TiMoSiC3 (space group P3m1) was studied in PET-OMat-S (machine-learned potential), where its c44 equals 39.73 GPa, its Hill-averaged Poisson ratio equals 0.354, its aggregate compressional wave velocity VP equals 7.510 km s⁻¹, its transverse wave speed cT in a polycrystalline solid equals 3.574 km s⁻¹ and its Debye temperature ΘD from the average sound velocity equals 520.3 K.